Simulation summary

1. beta-TeI (C2/m, monoclinic): r²SCAN+rVV10 shifted to the HSE06 gap long-wavelength index of refraction 3.43, electronic dielectric constant 11.7, refractive index at 589 nm 4.93, long-wavelength Δn 0.537, birefringence Δn at 589 nm 1.811, photon energy hν at the 1 per micron onset of direct absorption 1.72 eV; vs observed: TeI (α, P-1): electronic permittivity 12
2. FeAlO$_{3}$ (R-3, rhombohedral): r²SCAN+U shifted to the HSE06 gap long-wavelength index of refraction 2.03, electronic dielectric constant 4.11, refractive index at 589 nm 2.09, long-wavelength Δn 0.031, birefringence Δn at 589 nm 0.034, ν$_{d}$ 20
3. Cu3(PO4)2 (P21/c): r²SCAN shifted to the HSE06 gap long-wavelength index of refraction 1.87, electronic dielectric constant 3.49, refractive index at 589 nm 1.92, long-wavelength Δn 0.045, birefringence Δn at 589 nm 0.058, ν$_{d}$ 21
4. Rb₂UCl₄F₂ (C2/m, no. 12): r²SCAN+U shifted to the HSE06 gap long-wavelength index of refraction 1.63, electronic dielectric constant 2.66, refractive index at 589 nm 1.65, long-wavelength Δn 0.073, birefringence Δn at 589 nm 0.081, ν$_{d}$ 47
5. CaHoCuS$_{3}$ (Cmcm, orthorhombic): r²SCAN shifted to the HSE06 gap long-wavelength index of refraction 2.47, electronic dielectric constant 6.09, refractive index at 589 nm 2.62, long-wavelength Δn 0.068, birefringence Δn at 589 nm 0.071, photon energy hν at the 1 per micron onset of direct absorption 2.89 eV
6. CaLa$_{9}$Cr$_{5}$Ti$_{5}$O$_{30}$ (P1, triclinic): r²SCAN+U shifted to the HSE06 gap long-wavelength index of refraction 2.31, electronic dielectric constant 5.35, refractive index at 589 nm 2.24, long-wavelength Δn 0.030, birefringence Δn at 589 nm 0.811, photon energy hν at the 1 per micron onset of direct absorption 1.78 eV
7. AsO2 (Pnma): r²SCAN+rVV10 shifted to the HSE06 gap long-wavelength index of refraction 1.87, electronic dielectric constant 3.49, refractive index at 589 nm 1.90, long-wavelength Δn 0.018, birefringence Δn at 589 nm 0.019, ν$_{d}$ 39
8. Sr$_{2}$B$_{2}$O$_{5}$ (P-1, triclinic): r²SCAN shifted to the HSE06 gap long-wavelength index of refraction 1.62, electronic dielectric constant 2.63, refractive index at 589 nm 1.64, long-wavelength Δn 0.066, birefringence Δn at 589 nm 0.069, ν$_{d}$ 64
9. MgFeAlO$_{4}$ (P4$_{1}$22, tetragonal): r²SCAN+U shifted to the HSE06 gap long-wavelength index of refraction 1.87, electronic dielectric constant 3.50, refractive index at 589 nm 1.91, long-wavelength Δn 0.004, birefringence Δn at 589 nm 0.003, ν$_{d}$ 27
10. C$_{24}$H$_{32}$N$_{4}$O$_{6}$ (P-1, triclinic): r²SCAN+rVV10 shifted to the HSE06 gap long-wavelength index of refraction 1.69, electronic dielectric constant 2.84, refractive index at 589 nm 1.71, long-wavelength Δn 0.248, birefringence Δn at 589 nm 0.270, ν$_{d}$ 36
11. C$_{32}$H$_{32}$N$_{2}$O$_{4}$S$_{4}$ (P-1, triclinic): r²SCAN+rVV10 shifted to the HSE06 gap long-wavelength index of refraction 2.04, electronic dielectric constant 4.18, refractive index at 589 nm 2.35, long-wavelength Δn 0.933, birefringence Δn at 589 nm 1.801, photon energy hν at the 1 per micron onset of direct absorption 1.85 eV
12. Li$_{2}$DyNpO$_{6}$ (R-3, rhombohedral): r²SCAN shifted to the HSE06 gap long-wavelength index of refraction 2.08, electronic dielectric constant 4.33, refractive index at 589 nm 2.16, long-wavelength Δn 0.030, birefringence Δn at 589 nm 0.041, ν$_{d}$ 17
13. RhI3 (R-3): r²SCAN shifted to the HSE06 gap + spin-orbit coupling long-wavelength index of refraction 2.90, electronic dielectric constant 8.42, refractive index at 589 nm 3.96, long-wavelength Δn 0.200, birefringence Δn at 589 nm 0.402, photon energy hν at the 1 per micron onset of direct absorption 1.97 eV
14. PtS$_{2}$ (P2$_{1}$/c, monoclinic): r²SCAN+rVV10 shifted to the HSE06 gap long-wavelength index of refraction 3.00, electronic dielectric constant 9.02, refractive index at 589 nm 3.32, long-wavelength Δn 0.824, birefringence Δn at 589 nm 1.030, photon energy hν at the 1 per micron onset of direct absorption 2.59 eV
15. SrAlO(BO$_{3}$) (Pccn, orthorhombic): r²SCAN shifted to the HSE06 gap long-wavelength index of refraction 1.62, electronic dielectric constant 2.62, refractive index at 589 nm 1.63, long-wavelength Δn 0.016, birefringence Δn at 589 nm 0.017, ν$_{d}$ 65
16. SiP (P-3m1, trigonal): r²SCAN+rVV10 shifted to the HSE06 gap long-wavelength index of refraction 2.97, electronic dielectric constant 8.84, refractive index at 589 nm 3.26, long-wavelength Δn 0.261, birefringence Δn at 589 nm 0.281, photon energy hν at the 1 per micron onset of direct absorption 2.72 eV
17. LiRhP$_{4}$O$_{12}$ (C2/c, monoclinic): r²SCAN shifted to the HSE06 gap long-wavelength index of refraction 1.71, electronic dielectric constant 2.93, refractive index at 589 nm 1.74, long-wavelength Δn 0.052, birefringence Δn at 589 nm 0.061, ν$_{d}$ 40
18. K2Bi(IO3)5 (Aem2): r²SCAN shifted to the HSE06 gap + spin-orbit coupling long-wavelength index of refraction 2.00, electronic dielectric constant 3.98, refractive index at 589 nm 2.06, long-wavelength Δn 0.040, birefringence Δn at 589 nm 0.047, ν$_{d}$ 21
19. Zr$_{2}$At$_{3}$Cl$_{3}$ (Amm2, orthorhombic): r²SCAN+rVV10 shifted to the HSE06 gap long-wavelength index of refraction 3.20, electronic dielectric constant 10.3, long-wavelength Δn 2.383, birefringence Δn at 589 nm 1.792, photon energy hν at the 1 per micron onset of direct absorption 0.81 eV, calculated E$_{onset}$ − E$_{g}$ 0.09 eV
20. MnScInSe$_{3}$ (P2$_{1}$/m, monoclinic): r²SCAN+rVV10 shifted to the HSE06 gap long-wavelength index of refraction 2.87, electronic dielectric constant 8.26, refractive index at 589 nm 3.41, long-wavelength Δn 0.070, birefringence Δn at 589 nm 0.091, photon energy hν at the 1 per micron onset of direct absorption 2.05 eV
21. KCa$_{2}$NpBr$_{8}$ (P2/m, monoclinic): r²SCAN+rVV10 shifted to the HSE06 gap long-wavelength index of refraction 1.72, electronic dielectric constant 2.97, refractive index at 589 nm 1.75, long-wavelength Δn 0.029, birefringence Δn at 589 nm 0.034, ν$_{d}$ 39
22. C$_{14}$H$_{11}$Cl$_{2}$N (P2$_{1}$, monoclinic): r²SCAN+rVV10 shifted to the HSE06 gap long-wavelength index of refraction 1.93, electronic dielectric constant 3.74, refractive index at 589 nm 2.08, long-wavelength Δn 0.069, birefringence Δn at 589 nm 0.174, ν$_{d}$ 6.3
23. Ba$_{2}$SrGe$_{12}$O$_{27}$ (C2, monoclinic): r²SCAN shifted to the HSE06 gap long-wavelength index of refraction 1.76, electronic dielectric constant 3.09, refractive index at 589 nm 1.78, long-wavelength Δn 0.005, birefringence Δn at 589 nm 0.005, ν$_{d}$ 52
24. C$_{17}$H$_{16}$N$_{2}$ (I4$_{1}$, tetragonal): r²SCAN+rVV10 shifted to the HSE06 gap long-wavelength index of refraction 1.73, electronic dielectric constant 2.98, refractive index at 589 nm 1.77, long-wavelength Δn 0.181, birefringence Δn at 589 nm 0.214, ν$_{d}$ 21
25. Cs$_{2}$NaTiF$_{6}$ (C2/m, monoclinic): r²SCAN+U shifted to the HSE06 gap long-wavelength index of refraction 1.52, electronic dielectric constant 2.30, refractive index at 589 nm 1.53, long-wavelength Δn 0.003, birefringence Δn at 589 nm 0.003, ν$_{d}$ 76
26. Rb$_{2}$TcCl$_{6}$ (I4/mmm, tetragonal): r²SCAN+rVV10 shifted to the HSE06 gap long-wavelength index of refraction 1.88, electronic dielectric constant 3.55, refractive index at 589 nm 1.95, ν$_{d}$ 17, photon energy hν at the 1 per micron onset of direct absorption 3.49 eV, calculated E$_{onset}$ − E$_{g}$ 0.36 eV
27. MgGeF$_{6}$ (P312, trigonal): r²SCAN shifted to the HSE06 gap long-wavelength index of refraction 1.43, electronic dielectric constant 2.04, refractive index at 589 nm 1.43, long-wavelength Δn 0.002, birefringence Δn at 589 nm 0.002, ν$_{d}$ 120
28. CsNaS (P4/nmm, tetragonal): r²SCAN+rVV10 shifted to the HSE06 gap long-wavelength index of refraction 1.91, electronic dielectric constant 3.65, refractive index at 589 nm 1.98, long-wavelength Δn 0.015, birefringence Δn at 589 nm 0.015, ν$_{d}$ 19
29. ZnGa$_{2}$Se$_{4}$ (P-42m, tetragonal): r²SCAN shifted to the HSE06 gap long-wavelength index of refraction 2.58, electronic dielectric constant 6.67, refractive index at 589 nm 2.82, long-wavelength Δn 0.022, birefringence Δn at 589 nm 0.008, photon energy hν at the 1 per micron onset of direct absorption 2.24 eV
30. Fr$_{3}$IrH$_{6}$ (Fm-3m, cubic): r²SCAN shifted to the HSE06 gap + spin-orbit coupling long-wavelength index of refraction 1.95, electronic dielectric constant 3.82, refractive index at 589 nm 2.01, ν$_{d}$ 23, photon energy hν at the 1 per micron onset of direct absorption 3.97 eV, calculated E$_{onset}$ − E$_{g}$ 0.23 eV
31. Hg$_{2}$(CN$_{2}$)Cl$_{2}$ (P2$_{1}$/c, monoclinic): r²SCAN shifted to the HSE06 gap long-wavelength index of refraction 2.03, electronic dielectric constant 4.13, refractive index at 589 nm 2.10, long-wavelength Δn 0.244, birefringence Δn at 589 nm 0.273, ν$_{d}$ 20
32. C$_{24}$H$_{42}$As$_{2}$Br$_{2}$Pd (P-1, triclinic): r²SCAN+rVV10 shifted to the HSE06 gap long-wavelength index of refraction 1.80, electronic dielectric constant 3.23, refractive index at 589 nm 1.85, long-wavelength Δn 0.135, birefringence Δn at 589 nm 0.175, ν$_{d}$ 18